Computed values

## CdCu2 Laves phase (space group P63/mmc)
DFT-r2SCAN results
shear modulus of elasticity: 34 GPa
E: 92 GPa

## full-Heusler GaVRu2
DFT-PBEsol results
shear modulus of elasticity: 123 GPa
E: 319 GPa

## OsIrSb4C6O6F26 (space group P1)
r2SCAN+rVV10 results
shear modulus of elasticity: 6 GPa
E: 15 GPa

## VCrO3 (space group R3c)
r2SCAN+U results
shear modulus of elasticity: 106 GPa
E: 275 GPa